| Crystal | Case | Theory | Remark | Segregation energy at the most stable site, relative to a substitutional site in bulk RuAl (negative = favorable segregation) [eV] |
|---|---|---|---|---|
| Al on a Ru site at the Σ7 (321)[-111] symmetric tilt grain boundary of CsCl-structured RuAl | interface area per antisite atom A = 1.00 nm² | RPBE | not checked against measurements | -0.45 |
| Ni in place of Ru at the RuAl(110) / TaN(0001) (WC-type, Ta-terminated) coincidence interface | one solute per 1.51 nm² of interface, lattice-matched at 6:10 surface cells with a 24.7° twist, mismatch strain of 1.6% and -0.5% taken up by TaN | r²SCAN | not checked against measurements; an idealized interface, with no sites tried inside the TaN | 0.03 |